First-principles data

Calculations on an Ag-on-Al substitution (Ag(Al)) in B3 AlP (with the pure elements as reservoirs) with r2SCAN with HSE06 band edges + a polaron self-interaction correction (remark: not checked against measurements) yield a formation energy with Fermi level in mid gap of 3.41 eV and a most stable charge with Fermi level in mid gap of -1 e.

Calculations on the band of the antisymmetric deformation of CH3 bonded to N (the lower in wavenumber of 2 such; 2 modes per cell) at the reacting site before the step NMe2* → MeN=CH2* + H* (earlier: NMe2 is adsorbed alone) on pristine Mo(110) (1.1 nm² cell) with DFT-PBEsol (remark: such values missed their lab check in r2SCAN+rVV10) yield a harmonic wavenumber (intensity-weighted mean) of 1299 cm-1.

Calculations on B on Mg's site next to Ti on Mg's site in MgO [Fm-3m] (charge +3) with DFT-r2SCAN yield a Bader charge of O (mean over 2 atoms 3.6 Å from the defect's centre) of -1.56 e, a Bader charge of Mg (one atom 4.2 Å from the defect's centre) of 1.66 e and a Bader charge of O (one atom 4.4 Å from the defect's centre) of -1.66 e.

Calculations on gaseous SiPh(OMe) (name: methoxo(phenyl)silicon) with G0W0@ωB97X-D3(BJ)//ωB97X-D3(BJ) yield a binding energy of occupied level 1 (counted from the highest, with levels of like energy grouped) of 8.4 eV, a binding energy of occupied level 2 (counted from the highest, with levels of like energy grouped) of 9.3 eV, a binding energy of occupied level 3 (counted from the highest, with levels of like energy grouped) of 11.5 eV, a binding energy of occupied level 4 (counted from the highest, with levels of like energy grouped) of 11.5 eV, a binding energy of occupied level 5 (counted from the highest, with levels of like energy grouped) of 12.2 eV and a binding energy of occupied level 6 (counted from the highest, with levels of like energy grouped) of 12.6 eV.

Calculations on the Ge–H bond of Ge(SiH3)3–H, a SiGe cluster model, cleaved by HF2⁻ with NH4⁺ in water (3 further explicit waters, etchant at 1 mol/L, its parts already together, direct path with no adduct) with ωB97M-V/SMD//B3LYP-D4 (remark: this method missed its lab check; ωB97M-V's barriers for Ge and SiGe are far above those from measured etch rates) yield a Gibbs energy barrier at 25 °C (largest rise from the reactants or any minimum reached first) of 135.4 kJ/mol and a log10 of the Eyring rate per bond in s⁻¹ (25 °C, 1 mol/L of preassociated etchant) of -10.9.

With DLPNO-CCSD(T)/CBS//B3LYP-D4 plus ωB97M-V/SMD solvation, we obtain for the reaction Si(OCH3)(OSiH3)3 + H3PO4 → Si(OCH3)(OSiH3)2(OP(O)(OH)2) + SiH3(OH) in aqueous solution (undissociated molecules at 1 mol/L in pure water, no explicit solvent) (remark: checked against only a few measurements) a Gibbs energy of reaction at 25 °C of 8.8 kJ/mol.

With r2SCAN+rVV10, we obtain for a C atom (in C12H33N4Zr; bonded to 2 H, N and C; C-N 1.49 Å, C-C 1.51 Å) of reacted Zr(NEtMe)4 (turned into C12H33N4Zr (with H from the slab, on O)) on (0001) surface of β-Si3N4 with OH and NH coverages of 6.0 and 6.0 nm⁻² (coverage 0.67 per nm²) (remark: the surface is metastable, as it has a lower form; other products may be lower) a shortest bond length C-H of 1.09 Å, a longest bond length C-H of 1.10 Å and a height above the adsorbate-free surface's top heavy atom of 2.5 Å.

With r2SCAN with HSE06 band edges, we obtain for La on Ga's site in luzonite Ga3AlAs4 [P-43m] (an ordered alloy, in the growth that favours it most, with chemical potentials relative to the elements of -2.77 eV for La and -0.02 eV for Ga) (remark: not converged with the cell's size; not checked against measurements) a formation energy with Fermi level at valence band top (charge +1) of 2.87 eV, a formation energy with Fermi level at valence band top (charge 0) of 2.81 eV, a formation energy with Fermi level at valence band top (charge -2) of 6.84 eV and a formation energy with Fermi level in mid gap of 2.81 eV.

Calculations on a Mn-on-La substitution (Mn(La)) in hexagonal La2O3 (charge -1, spin 5/2, about C3v symmetry, nucleus: La with 7 O at 2.39 to 2.73 Å, 5.83 Å from the atom with the most spin, mean of 3 alike) with r2SCAN on HSE06 geometries yield a net spin on the atom (in its Voronoi cell) of 0.001 electrons.

With DFT-HSE06, we obtain for Fe on Ti's site in rutile TiO2 [P42/mnm] (net spin 4 μB at charge +2 and 3 μB at charge +1) (remark: one charge is never the lowest (negative U); the spin is unsure; depends on the cell's size; such barriers missed their lab check, and real ones can be far lower) a classical capture barrier from the configuration-coordinate curves (electron capture at charge +2) of 1.17 eV.

With PBEsol on r2SCAN+rVV10 geometries, we obtain for Sb-doped rutile TiO2 (4 Sb on Ti sites and 1 Ti vacancy per 16 formula units) (lowest arrangement found, stress-free, space group C2/m, the ideal rutile cell's axes a ≤ b) (remark: not checked against measurements; the rutile cell can't hold a distortion that may lower it) a mean Born effective charge of Sb along a of 5.83 e, a mean Born effective charge of Sb along b of 5.84 e, a mean Born effective charge of Sb along c of 5.16 e, a mean Born effective charge of Ti along a of 5.27 e, a mean Born effective charge of Ti along b of 5.35 e and a mean Born effective charge of Ti along c of 7.00 e.

Calculations on the Al(CH3)Cl2 adsorbate on Rh(100) with rev-vdW-DF2 (remark: some starts fell apart, so it may be short-lived) yield a shortest bond from adsorbate Al to surface Rh of 2.44 Å, a shortest bond from adsorbate Cl to surface Rh of 2.43 Å, a Al-C bond length within the adsorbate of 1.96 Å, a C-H bond length within the adsorbate of 1.10 Å and a longest Al-Cl bond length within the adsorbate of 2.36 Å.

Calculations on the complex formed by a Zr-on-Al substitution and a Ge-on-Al substitution (Zr(Al)–Ge(Al)) in sapphire (Al2O3) (charge 0, atom: O with 2 Al at 1.78 Å and 1 Zr at 2.05 Å, 2.0 Å from the defect) with HSE06 ΔSCF on r2SCAN geometries (remark: such values missed their lab check) yield a core-level O 1s binding-energy shift (relative to the perfect crystal) of -1.00 eV.

With B2GP-PLYP-D3(BJ)//ωB97X-D3(BJ), we obtain for the gas-phase dissociative ionization e⁻ + Mg(EtCp)F → Mg(EtCp) + F⁺ + 2 e⁻ (remark: not checked against measurements) a thermochemical threshold energy at 0 K of 23.43 eV.

With DFT-r2SCAN, we obtain for a Zn atom (bonded to 3 O; 1.15 Å from the defect) at an O vacancy (charge 0; the missing O was bonded to 4 Zn; nearest metals Zn at 1.2 Å, Zn at 1.5 Å, Zn at 2.6 Å, Zn at 3.0 Å and Zn at 3.0 Å) in amorphous ternary oxide containing indium and zinc in a mole ratio of 1 to 3 (remark: not checked against measurements; a learned potential made the glass; it may ionize in a larger cell; includes a lasting rearrangement of the glass; with the core hole its sign may differ) an initial-state Zn 1s binding-energy shift (relative to its element's mean in the defect-free film) of 0.77 eV and an initial-state Zn 1s binding-energy shift (relative to the same atom without the defect) of -0.05 eV.

Calculations on SiMe3(NHSiMe3) adsorbed on bare bixbyite In2O3(111) (coverage 0.56 per nm², intact) with rev-vdW-DF2//r2SCAN+rVV10 (remark: not checked against measurements; at best metastable, as a reacted form is lower in r2SCAN+rVV10) yield an adsorption energy (negative if bound) of -1.02 eV.

Calculations on CHCHCHC on the (111) surface of iridium precovered with 5.8 oxygen atoms per nm² (1.03 nm² cell) with rev-vdW-DF2 yield a net Bader charge on the adsorbate of -0.36 e, a work function change on adsorption of -0.66 eV and a highest harmonic wavenumber of the adsorbate of 3044 cm-1.

With TASK on r2SCAN geometries, we obtain for the P42/mnm phase of SnO2 in which iodine substitutes for 1.04% of the oxygen atoms (5.7×10²⁰ dopants per cm³) (periodic array of neutral dopants, at the undoped r2SCAN lattice, site symmetry m, no spin-orbit coupling) (remark: not checked against measurements; another form is close in energy, and other methods may prefer it) a computed mean energy of the I p level in the gap (above the valence band edge) of 0.28 eV, a computed bottom of the I p level in the gap (above the valence band edge) of 0.27 eV, a computed top of the I p level in the gap (above the valence band edge) of 0.30 eV, a filling of the I p level in the gap of 100 % and a share on I of the I p level in the gap of 34 %.

Calculations on the complex formed by an Y-on-Zr substitution and a La-on-Zr substitution (Y(Zr)–La(Zr)) in HfZrO4 [Pc, No. 7] (polar orthorhombic phase, Hf and Zr in alternate (001) planes, charge -1, spin 1/2, about C1 symmetry, nucleus: O with 1 Zr at 2.12 Å, 2 Hf at 2.13 to 2.24 Å and 1 La at 2.44 Å, 4.64 Å from the atom with the most spin) with DFT-HSE06 (remark: this charge is never the stable one) yield a principal ¹⁷O hyperfine value (smallest in size) of -0.91 MHz, a principal ¹⁷O hyperfine value (middle in size) of -0.92 MHz, a principal ¹⁷O hyperfine value (largest in size) of -9.62 MHz and a core-polarization part of the isotropic ¹⁷O hyperfine coupling of 2.41 MHz.

With HSE06 on r2SCAN geometries, we obtain for a Zn atom (bonded to 4 O; 3.93 Å from the defect) at interstitial H (charge -1; as a hydroxyl; nearest metals Zn at 2.5 Å, In at 2.6 Å, In at 2.8 Å, Zn at 2.8 Å and In at 3.5 Å) in amorphous ternary oxide containing indium and zinc in a mole ratio of 1 to 1 (remark: such values missed their lab check; a learned potential made the glass; it may ionize in a larger cell; metals trap two of the electrons, and in HSE06 such forms are almost never as stable as charge +1; includes a lasting rearrangement of the glass) a quadrupole coupling C_Q of ⁶⁷Zn of 21.0 MHz.

Calculations on a Zn atom (neighbours O at 1.92, 1.99, 2.06 and 2.27 Å; nearest metal Ga at 2.84 Å; 2.79 Å from the defect) at interstitial H (charge +1; as a hydroxyl; nearest metals Zn at 2.3 Å, Zn at 2.5 Å, Ga at 2.6 Å, Zn at 2.8 Å and Ga at 2.9 Å) in amorphous ternary oxide containing gallium and zinc in a mole ratio of 1 to 2 with LAK on r2SCAN geometries (remark: such values missed their lab check; a learned potential made the glass; includes a lasting rearrangement of the glass) yield a quadrupole coupling C_Q of ⁶⁷Zn of 33.2 MHz and a field-gradient asymmetry η of 0.79.

With HSE06 on r2SCAN geometries, we obtain for an O atom (bonded to 2 In and 2 Zn; to 1 In and 3 Zn without the defect; 2.90 Å from the defect) at interstitial H (charge -1; as H on metal; nearest metals Zn at 1.5 Å, Zn at 1.8 Å, Zn at 1.9 Å, Zn at 2.9 Å and Zn at 3.4 Å) in a-InGaZnO (In:Ga:Zn = 2:1:3) (remark: such values missed their lab check; a learned potential made the glass; usually not the lowest form at this charge; includes a lasting rearrangement of the glass) a quadrupole coupling C_Q of ¹⁷O of 2.33 MHz.

Calculations on the complex formed by a P-on-Si substitution and a N-on-O substitution (P(Si)–N(O)) in ZrSiO4 [I41/amd, No. 141] (charge +1, spin 1/2, about Cs symmetry, nucleus: Zr with 7 O at 2.12 to 2.42 Å and 1 N at 2.33 Å, 2.33 Å from the atom with the most spin) with PBEsol on HSE06 geometries yield a quadrupole coupling eQVzz/h of ⁹¹Zr of -32.1 MHz and a net spin on the atom (in its Voronoi cell) of -0.011 electrons.

Calculations on an O atom (bonded to 4 In; 2.44 Å from the defect) at an O vacancy (charge +2; the missing O was bonded to 3 In and 1 Ga; nearest metals Ga at 1.8 Å, In at 2.1 Å, In at 2.1 Å, In at 2.6 Å and Ga at 3.8 Å) in amorphous ternary oxide containing indium and gallium in a mole ratio of 2 to 1 with DFT-r2SCAN (remark: such values missed their lab check; a learned potential made the glass; includes a lasting rearrangement of the glass) yield a quadrupole coupling C_Q of ¹⁷O of -1.71 MHz and a field-gradient asymmetry η of 0.82.

Calculations on defect complex of C_O and H near the interface of amorphous SiO2 on amorphous InGaZnO4 (6.7 Å into the amorphous InGaZnO4 from interface 2) with DFT-r2SCAN (remark: one site in one model; includes a wider rearrangement of the stack; an unsure charge correction; its depth differs with its charge; the passivant doesn't stay bonded at the defect; a nearby site is lower; a lower state of another sort isn't counted; not checked against measurements) yield a binding energy (positive if bound) relative to a free H atom (Fermi level at the VBM of amorphous InGaZnO4) of 4.34 eV, a binding energy (positive if bound) relative to a free H atom (Fermi level at mid-gap of amorphous InGaZnO4) of 3.59 eV and a binding energy (positive if bound) relative to a free H atom (Fermi level at the CBM of amorphous InGaZnO4) of 2.83 eV.

Calculations on the dissociation of adsorbed SiH2I2 into adsorbed SiH2I and I on the Co-covered, Si-terminated CoSi2(111) surface (5.4 Co nm⁻²) (1.12 nm² cell) with RPBE//rev-vdW-DF2 (remark: the saddle has no imaginary mode on a rigid slab; the barrier may be too low, as DFT didn't follow the whole path; an earlier saddle may be higher) yield a reverse activation barrier from the separately adsorbed products of 1.46 eV and an energy of the transition state relative to the gas-phase reactant of -1.46 eV.

With DFT-r2SCAN, we obtain for a Ga atom (bonded to 4 O; 3.15 Å from the defect) at interstitial H (charge -1; as H on metal; nearest metals Ga at 1.5 Å, Ga at 2.5 Å, Ga at 2.8 Å, Ga at 3.0 Å and Ga at 3.1 Å) in amorphous ternary oxide containing gallium and zinc in a mole ratio of 2 to 1 (remark: not checked against measurements; a learned potential made the glass; usually not the lowest form at this charge; without the cell's charged background, about 0.2 eV higher per unit of positive charge; with the core hole its sign may differ) an initial-state Ga 1s binding-energy shift (relative to its element's mean in the defect-free film) of -0.08 eV and an initial-state Ga 1s binding-energy shift (relative to the same atom without the defect) of 0.00 eV.

With PBEsol at r2SCAN's lattice, we obtain for the complex formed by a Ti-on-Al substitution and a Be-on-Al substitution (Ti(Al)–Be(Al)) in wurtzite AlN [P63mc, No. 186] (charge +1, Cs symmetry, atom: the defect's Be, with 3 N as neighbours) a single-atom (Einstein) wavenumber (stiffest axis, with all other atoms held) of 645 cm-1.

With DFT-r2SCAN, we obtain for an In atom (bonded to 6 O; 3.23 Å from the defect) at an O vacancy holding two H (charge 0; as two H on metals; the missing O was bonded to 2 In and 1 Ga; nearest metals Ga at 2.0 Å, In at 2.0 Å, In at 2.2 Å, Ga at 3.2 Å and Ga at 3.4 Å) in a-InGaZnO (In:Ga:Zn = 3:2:1) (remark: such values missed their lab check, which had only other elements; a learned potential made the glass) a quadrupole coupling C_Q of ¹¹⁵In of -186 MHz and a field-gradient asymmetry η of 0.64.

With PBEsol ΔSCF on r2SCAN+rVV10 geometries, we obtain for a surface Hf atom (bonded to 6 O, and to C of the adsorbate; 1.2 Å below the adsorbate-free surface's top heavy atom) beside intact adsorbed HfCp(NMe2)3 on OH-terminated m-HfO2(001) (7.6 bridging OH nm⁻²) (coverage 0.95 per nm²) (remark: its lab check passed, but had no case like this; partly dissociated, with a bond stretched by over 18%; at best metastable, as a reacted form is lower; less sure for a transition metal in a compound) a core-level Hf 4f7/2 binding-energy shift (relative to the substrate's own line) of -0.30 eV.

With RPBE//rev-vdW-DF2, we obtain for the reaction RuF5* + Si* → RuF4* + SiF* on Ru/Si-terminated CsCl-type RuSi(110) precovered with 14.4 Si per nm² (0.97 nm² cell) (remark: an adsorbed state may be short-lived; it may split as it lands; the surface itself rearranges; the barrier may be far too high, as the path may not begin at the reactant's lowest pose; the path may rise further; only an estimate, as no saddle converged) an activation barrier from the separately adsorbed reactants of 1.45 eV.

Calculations on Au on Zr's site in monoclinic ZrO2 [P21/c] (net spin 1 μB at charge 0 and 0 μB at charge -1) with HSE06 + one-dimensional multiphonon theory (remark: one charge is never the lowest (negative U); the host also self-traps holes; from an extrapolated curve; other routes probably dominate; such values missed their lab check badly, and real capture can be far faster) yield a direct multiphonon capture cross-section at 300 K (hole capture at charge -1) of 5.9e-15 cm², a direct multiphonon capture cross-section at 150 K (hole capture at charge -1) of 1.3e-14 cm², a direct multiphonon capture cross-section at 450 K (hole capture at charge -1) of 3.5e-15 cm², a direct multiphonon capture coefficient at 300 K (hole capture at charge -1) of 3.8e-08 cm³/s and an activation energy of the capture cross-section near 300 K (hole capture at charge -1) of -0.03 eV.